DFT results

Within RPBE//rev-vdW-DF2, SiH3N(C(CH3)(NCH(CH3)2))(CH(CH3)2) adsorbed on Ni/Si-terminated NiSi(010) (axes b < a < c) (remark: the same calculation in rev-vdW-DF2 missed its lab check; a lower, chelated state may have been missed; may include a sideways shift of the top layer, which this method favours) is found to have a reaction energy of formation from gaseous CH4, NH3, SiH4 and H2 of 8.03 eV.
Within r2SCAN molecular dynamics, the recoil ejection of F from the surface of initially bare diamond(100), with symmetric dimers (2×1), then modified (added F: 4.0 per nm²) (topmost F, bonded to 1 surface C atom, initial velocity along the outward normal, 1.01 nm² supercell, T = 0 K) (remark: this method missed its lab check on differences between elements' cohesive energies; from the kinematics of one elastic head-on hit from behind, so not a sputtering threshold) is found to have an incident He ion energy Ei at which T_max reaches the recoil threshold of 9.69 eV, an incident Ne ion energy Ei at which T_max reaches the recoil threshold of 5.58 eV, an incident Ar ion energy Ei at which T_max reaches the recoil threshold of 6.38 eV, an incident Kr ion energy Ei at which T_max reaches the recoil threshold of 9.25 eV, an incident Xe ion energy Ei at which T_max reaches the recoil threshold of 12.6 eV and an electron beam energy at the knock-on threshold of 46.2 keV.
Within r2SCAN ΔSCF on r2SCAN+rVV10 geometries, a surface O atom (bonded to 3 La, and to Ta of the adsorbate; 0.2 Å below the adsorbate-free surface's top heavy atom) beside the adsorbed product of the step O-H* + O-Ta(NMe2)4* → (O)2Ta(NMe2)3* + HNMe2 (earlier: Ta(NMe2)5 binds at O-H and loses NMe2 as HNMe2) on hexagonal La2O3(0001) hydroxylated to 10.0 OH groups/nm² (adsorbed at an areal density of 0.83/nm²) (remark: its lab check passed, but had no case like this; one of several forms of this termination; the surface is metastable, as it has a lower form; the substrate's O line converged slowly; the product may have lower forms; a little less sure, as it converged slowly) is found to have an O 1s BE shift from the substrate signal of 0.48 eV and an O 1s core-level shift from the substrate line (final-state part only) of 0.09 eV.
Within r2SCAN, Ag substituting for Ru at the Σ3 (111)[1-10] symmetric tilt grain boundary in CsCl-type RuAl (3.24 solute atoms per nm²) (remark: the solute's site lies off the boundary plane) is found to have a d_min(Ag-Al) of 2.66 Å, a d_min(Ag-Ru) of 2.91 Å, a Bader charge of the Ag solute of -0.88 e and a Δδn (normal expansion, relative to clean GB) of 0.10 Å.
a single Mn adatom on a free monolayer of MoS2, with one top S in 16 missing (no reaction with the surface) was studied in r2SCAN+rVV10 (remark: this method missed its lab check), where its adatom binding energy Eb, free-atom reference (positive = bound) equals 3.46 eV.
Within r2SCAN, vacancy-assisted La migration in HfC (hafnium monocarbide) (Fm-3m, cubic) (Hf-site substitutional–vacancy pair, vacancy also on the Hf site) (remark: not checked against measurements; an upper bound; a lower path may be missing; activation energies built on it missed their lab check) is found to have a barrier to long-range 3D migration of 4.83 eV and an energy of the highest solute–vacancy exchange transition state above the lowest-energy solute–vacancy pair of 4.56 eV.
Within r2SCAN on r2SCAN+rVV10 geometries, an O atom (in CO; bonded to C) of reacted Mo(CO)6 (split into C5MoO5 (on Ge and Si) and CO (on Si)) on clean Si0.5Ge0.5(100)-p(2×2) with buckled dimers (adsorbed at an areal density of 0.82/nm²) (remark: one random arrangement of the alloy; other products may be lower) is found to have a ground-state QTAIM charge of O of -1.08 e.
Within r2SCAN+rVV10, Au on Bi's site in BiSbTe3 (P2/m) (an ordered alloy) is found to have a Q_Bader(Au), q = -2 of -0.26 e.
Within RPBE on rescaled r2SCAN geometries, the neutral V_B defect in HfB2 (hafnium diboride) (P6/mmm, hexagonal) (with pure boron as the reservoir for the removed atom) (remark: not checked against measurements) is found to have an energy of formation of 2.72 eV.
The Ba_Y defect in YAl3N4 (Cm, monoclinic) (chemically ordered alloy) was studied in r2SCAN, where its N_unpaired (q = +1) equals 0.0, its N_unpaired (q = 0) equals 1, its N_unpaired (q = -1) equals 0.0 and its m_loc(Ba), q = 0, PAW-sphere projection equals 0.08 μB.
An O atom (bonded to C and Si, and to Hf of the surface; one of 3 alike) of intact adsorbed Si(OEt)4 on HfO2(-111) (monoclinic, clean surface) (adsorbed at an areal density of 0.76/nm²) was studied in HSE06 ΔSCF on r2SCAN+rVV10 geometries (remark: not checked against measurements), where its O 1s binding energy shift vs. O bound to C and Si in gaseous Si(OEt)4 equals 0.28 eV.
an adatom of Al on free-standing puckered monolayer GeS was studied in r2SCAN+rVV10 (remark: the same atoms are lower as another defect; such values missed their lab check), where its ε(0/1+) − Ev equals 1.21 eV, its Ec − ε(0/1+) equals 0.77 eV, its CTL (+1/0) w.r.t. vacuum equals -4.12 eV, its ε(1-/0) − Ev equals 1.45 eV, its Ec − ε(1-/0) equals 0.53 eV and its CTL (0/-1) w.r.t. vacuum equals -3.89 eV.